Computed values

Gd3Cu3Sb4 [I-43d], Sn substituting for Sb, 1 in 16
functional: HISS
net spin magnetisation per cell: 85 μB
largest on-site spin moment: 7.095 μB

magnesium cadmium mercury telluride MgCdHgTe$_3$ [P$\bar{4}$m2], neutral cadmium-site vacancy, 24-atom cell
functional: vdW-DF2
remark: doubtful
net spin magnetisation per cell: 0.245 μB
largest on-site spin moment: 0.083 μB

HgCd$_6$S$_5$Se$_2$ [R3m], neutral sulfur-site vacancy (site 3 of 5), 42-atom cell, from the pure elements
functional: hybrid DFT (HSE06)
remark: doubtful: it includes the strain energy of another functional's geometry
energy of formation: 3.12 eV

Ca$_3$LaPt$_8$ intermetallic [P3m1], neutral platinum-site vacancy (site 1 of 4), 36-atom cell, from the pure elements
functional: r2SCAN+SOC
remark: doubtful: it includes the strain energy of another functional's geometry
energy of formation: 1.56 eV